DFT results

We ran PW6B95-D3(BJ)//ωB97X-D3(BJ) on the gas-phase ligand exchange Rh(C2H4)2(acac) + AlCl3 → Rh(C2H4)2Cl + Al(acac)Cl2 (acac: acetylacetonate) (remark: not checked against measurements) and found that its enthalpy change from reactants to products at 298 K is -86.8 kJ/mol.
We ran HSE06 on H at an interstitial site adjacent to an Al atom occupying a Si lattice site in beta-Si<sub>3</sub>N<sub>4</sub> in P6<sub>3</sub>/m (spin magnetic moments of 0 and 1 μB in charge states 0 and -1, respectively, metastable in charge state 0) (remark: a lower electronic state was found; one charge is never the lowest (negative U); such values missed their lab check) and found that its reorganisation energy λ for q = 0, starting at the q = -1 equilibrium geometry is 4.61 eV.
We ran LAK + Landauer transport on Ti at the Σ9 (221)[1-10] symmetric tilt grain boundary in bcc W (substituting for W, 1.11 solute atoms per nm²) (remark: the same calculation in r2SCAN missed its lab check on pure metals' clean boundaries; may not be converged) and found that its increase in resistance-area product over the clean boundary is 0.020 fΩ m², its RA product is 2.19 fΩ m², its mean probability of electron backscattering at the interface is 61.4 % and its area-normalized Landauer conductance is 0.2796 ×10¹⁵ S/m².
When a single cobalt atom on the (0001) face of magnesium is calculated with r2SCAN+rVV10, the adatom–surface-atom exchange energy is -0.981 eV.
We ran HSE06 on a B vacancy defect adjacent to an O atom occupying a N lattice site in BN in F-43m (charge +1, spin 3/2, about C3v symmetry, nucleus: B with 4 N at 1.56 to 1.57 Å, 3.81 Å from the atom with the most spin, mean of 3 alike) (remark: a state with opposed spins is lower; not HSE06's ground state; in a test radical the isotropic part was over 25% off the all-electron value) and found that its A(¹¹B) principal value (smallest in magnitude) is 0.26 MHz, its intermediate-magnitude principal value of the ¹¹B hyperfine tensor is 0.28 MHz, its boron-11 HFC principal value (largest in magnitude) is 1.60 MHz and its core-polarization correction to the ¹¹B Fermi-contact hyperfine coupling is -0.23 MHz.
When an ordered monolayer of the carboxylic acid C11H5F17O2 (R-COOH → RCOO* + ½ H2, R = 1H,1H,2H,2H-perfluorodecyl) on bare θ-TaN(0001), ending in Ta is calculated with r2SCAN+rVV10 on rev-vdW-DF2 geometries (remark: not checked against measurements; the uncoated surface has a lower, rebuilt form; a small difference, which magnifies errors; at one density or more, a carboxylate has bent over, and binds through its carbon too), the reaction energy per additional molecule as coverage goes from 2.69 to 3.36 nm⁻² (negative if favourable) is -4.6 eV and the reaction energy per additional molecule as coverage goes from 3.36 to 3.84 nm⁻² (negative if favourable) is -1.5 eV.
When the reactant complex of the gas-phase abstraction TaH3Cp2 + O → TaH2Cp2 + OH (triplet) is calculated with r2SCAN-D4//ωB97X-D3(BJ) (remark: not checked against measurements; strong spin-orbit coupling is left out), the 298 K enthalpy referenced to the isolated reactants is -78.2 kJ/mol.
We ran LAK on r2SCAN geometries on an H atom (of a hydroxyl; nearest O at 0.976 and 1.94 Å; its O has Ga at 1.91 Å (which has 4 O), Ga at 2.05 Å (6 O), Ga at 2.30 Å (6 O)) at interstitial H (charge +1; as a hydroxyl; nearest metals Ga at 2.3 Å, Ga at 2.4 Å, Ga at 2.7 Å, Ga at 2.7 Å and Ga at 3.0 Å) in amorphous Ga2O3 (remark: such values missed their lab check, which had only other elements; a learned potential made the glass) and found that its ²H NMR quadrupolar coupling parameter C_Q is 0.260 MHz and its EFG asymmetry parameter η is 0.06.